* an O vacancy with added H and F near the interface of amorphous Al2O3 on β-Ga2O3(-201), 1.1 Å into the β-Ga2O3 from interface 1: r2SCAN (remark: one site in one model; its depth differs with its charge; not checked against measurements) passivation reaction energy (negative if exothermic) exchanging atoms with H2 molecules and F2 molecules (Fermi level at mid-gap of β-Ga2O3) -5.54 eV, passivation reaction energy (negative if exothermic) from HF (Fermi level at mid-gap of β-Ga2O3) -2.73 eV
* hafnium orthosilicate [I4₁/amd], nickel at the hafnium position, charge -2, spin 1, about C2v symmetry, nucleus: Ni with 6 O at 2.07 to 2.20 Å, part of the defect and with the most spin: HSE06 (remark: transition-metal guests' couplings missed their lab check; the orbital term is left out, and may be large) ⁶¹Ni anisotropic hyperfine coupling (A_∥ − A_iso)/2 4.92 MHz
* 4H-silicon carbide, complex of vanadium at the silicon position and chlorine at the carbon position, on the quasi-cubic site of C and the quasi-cubic site of Si, net spin 2 μB at charge +2 and 3 μB at charge +1: HSE06 (remark: the spin is unsure; such values missed their lab check) full width at half maximum of the emission band at 0 K for hole capture at charge +1 0.46 eV
* monoclinic hafnia [P2₁/c], complex of the copper interstitial and lanthanum at the hafnium position, spin state with total moment 1 μB for defect charge -1 and 0 μB for defect charge -2: r2SCAN (remark: one charge is never the lowest (negative U); such energies were too low in their lab check) vertical optical transition energy for electron ionization at q = -2 1.56 eV
* the reaction Co(iPr-dad)2(g) + 2 SiH3CH3(g) → CoSi2(s) + 2 CH3CCH(g) + 4 C2H4(g) + 4 HCN(g) + 8 H2(g), iPr-dad: 1,4-diisopropyl-1,4-diazabutadiene: ωB97M(2) with measured sublimation enthalpies and rev-vdW-DF2's formation energy of the solid (remark: the same calculation in ωB97M-V missed its lab check) reaction enthalpy ΔH at T = 298 K 11.47 eV
* Ga vacancy near the interface of Al₂O₃ on In₀.₅Ga₀.₅As(001) with As surface termination, 8.3 Å into the In0.5Ga0.5As from interface 1, the upper As-terminated (001) face of In0.5Ga0.5As against Al2O3, at a site bonded to 4 As, Fermi level at the VBM of In0.5Ga0.5As, against α-Ga: HISS (remark: one site in one model; not converged with the cell's size; a broken-symmetry spin state; a hybrid's energy for a metal is a doubtful reference; not checked against measurements) ΔH_f (q = -1) 4.73 eV
* Nb_3 cluster on the clean InP(110) surface, energetically lowest form found, including reactive binding to the surface: rev-vdW-DF2 (remark: the same calculation in r2SCAN+rVV10 missed its lab check; an atom lies within the surface; it reacts with the surface, and a lower structure may well be missing; the program warned about an electronic state) mean adsorption energy per atom relative to free atoms (positive = exothermic) 6.77 eV
* interstitial H near the interface of SiO2 on Si(111), 3.4 Å into the amorphous SiO2 from interface 1, bonded to 1 O at charge +1, bonded to 1 Si at charge -1: r2SCAN (remark: one site in one model; one charge is only metastable; its rebonding leaves an atom further out short of a bond; the H stays a proton, with its electrons on the stack's own atoms; the same calculation in HSE06 missed its lab check) trap energy E_T − E_V for the +1/0 transition, referenced to the Si valence band 1.33 eV
* HfO₂, tetragonal, S.G. P42/nmc, cation sites 3.12% Sr and 6.25% Nb, zero stress, one Hf₂₉Nb₂SrO₆₄ special quasirandom structure (SQS): HSE06 (remark: the same calculation in r2SCAN+rVV10 missed its lab check; the tetragonal cell is distorted, and is tetragonal only on average) mean strain-clamped static permittivity, electronic plus ionic 29.0, smallest principal value of ε_r^S (static) 22.0, middle eigenvalue of the static dielectric tensor at fixed strain 30.8, maximum principal value of the clamped static dielectric tensor (constant strain) 34.1
* amorphous In-Ga-Zn oxide (In:Ga:Zn = 4:1:1), O atom (bonded to 3 In and 1 Zn; 2.90 Å from the defect) at an O vacancy holding two H (charge +2; as one H on metal and a hydroxyl; the missing O was bonded to 3 In; nearest metals In at 2.1 Å, In at 2.1 Å, In at 2.2 Å, In at 3.0 Å and In at 3.5 Å): LAK on r2SCAN geometries (remark: such values missed their lab check; a learned potential made the glass; the structure isn't a minimum in HSE06) nuclear quadrupole coupling constant C_Q of ¹⁷O -3.17 MHz
* SiH₂Cl* on Si-terminated C54-TiSi₂(111) with 1.7 preadsorbed C₆H₆* per nm², supercell area of 1.82 nm²: rev-vdW-DF2 shortest Si–Ti bond length between adsorbate and surface 2.65 Å, minimum Si(ads)-Si(surf) bond distance 2.83 Å, r(Si–H) within the adsorbate 1.51 Å, r(Si–Cl) within the adsorbate 2.17 Å
* Al₂Sc [Fd3̄m], free-standing [110] nanowire (d = 1.19 nm), 33 atoms/cell, cell formula Al₂₂Sc₁₁, 300 K, I ∥ wire axis: PBEsol on rescaled r2SCAN geometries (remark: not checked against measurements) ballistic Landauer conductance 4.84 G₀, area-normalized ballistic conductance 0.340 ×10¹⁵ S/m², ballistic conductance per unit area relative to bulk 0.624, bulk-normalized conductivity (CRTA, same τ as bulk) 0.289, majority-spin ballistic conductance fraction G_maj/(G_maj + G_min) 60 %
* the reaction MoO2I2* → MoOI2* + O* on Mo(321) precovered with 10.8 O per nm², 1.11 nm² cell: harmonic transition-state theory on RPBE//rev-vdW-DF2 (remark: the layer rearranges into a higher form than its reference, and a lower one may exist; it may split as it lands; the barrier may be far too high, as the path may not begin at the reactant's lowest pose; the saddle has no imaginary mode on a rigid slab; may be too fast, as any rise to the separated fragments isn't counted) log10 of the forward rate constant in s⁻¹ at 200 °C 6.5, log10 of the forward rate constant in s⁻¹ at 300 °C 7.7, log10 of the forward rate constant in s⁻¹ at 400 °C 8.5
* α-aluminum oxide [R3̄c], complex of the copper interstitial and calcium at the aluminum position, charge +1, spin 1/2, about C1 symmetry, nucleus: O with 4 Al at 1.89 to 2.09 Å and 1 Cu at 2.03 Å, 2.03 Å from the atom with the most spin: HSE06 isotropic ¹⁷O HFCC -10.9 MHz, ¹⁷O anisotropic HFCC A_aniso (A∥ = A_iso + 2A_aniso) -6.18 MHz, electric quadrupole interaction constant eQV_zz/h of O-17 2.48 MHz, quadrupole asymmetry parameter 0.32, ∫(ρ↑ − ρ↓) dV over the atom's Voronoi cell 0.027 electrons, net s-electron spin within the atom's projector augmented-wave sphere 0.001 electrons
* parallel AbC AbC-stacked bilayer CaCl₂ (CdI₂-type), stacking sequence read from the bottom up, capital letters denote anions: HSE06 on r2SCAN+rVV10 geometries (remark: not checked against measurements) calculated E_gap 7.09 eV
* Si₀.₅Ge₀.₅(100) with OH and H coadsorbed at the Si and Ge sites, respectively, of every dimer, on alternate sides of the row, F atom (bonded to Si of the surface; F-surface Si 1.59 Å) of reacted ClF3 (split into Cl (on Si) and 3 × F (on Si)), at a coverage of 0.82/nm²: PBEsol ΔSCF on r2SCAN+rVV10 geometries (remark: not checked against measurements; one random arrangement of the alloy; other products may be lower) core-level F 1s binding-energy shift relative to F bonded to Cl in gaseous ClF₃, a mean over 3 such atoms -2.40 eV